SnGeHf2O6, 2D sheet, +0.5% biaxial strain in its plane by DFT-PBEsol → CBM effective mass 1.17 m0
AgIn in #156, +0.8% uniaxial strain along [0001] by revPBE (remark: doubtful) → N(E) within ~0.2 eV of EF 0.324 states/eV per atom